Calculated properties

Formula; Space group; Method; DOS within ~0.2 eV of EF [states/eV per atom]; Average electron speed at the Fermi level [10⁵ m/s]
rhombohedral GaAl; R-3m, #166; GGA-PBEsol; 0.405; 14.12